crystal  space group  system  functional  remark  heat of formation [eV per atom]
Zr6MnSn2  P-62m  -  GGA-PBEsol  -  -0.42
Sr2Pd4AuGa3  P-4m2  -  GGA-PBEsol  -  -0.66
Ge4Se3Te  P2_1/m  isolated sheet, 1 layer  LDA  doubtful: it relaxed to a cell whose proportions differ from the given one's by over 8%  -0.07
Ba2PtSi  Amm2  -  r²SCAN  -  -0.76
InGa2Te4  I-42m  -  AM05  doubtful: it includes the strain energy of another functional's geometry  -0.23
Ba5Ga2Bi5  C2/m  -  GGA-PBEsol  -  -0.75
CsZnI3  C2/m  -  HSE  doubtful: it includes the strain energy of another functional's geometry  -1.21
Hg2Zn2S2TeSe  Cm  -  GGA-PBEsol  -  -0.36
BaSr2Al2SnO9  P-3m1  -  vdW-DF  doubtful: it includes the strain energy of another functional's geometry  -2.73
Hf2TeSe  Pc  -  RPA@r2SCAN  -  -0.93
V3Rh7  C2/m  -  vdW-DF3-opt2  doubtful: it includes the strain energy of another functional's geometry  -0.38
MoRuIrO6  P3m1  -  GGA-PBEsol  -  -1.03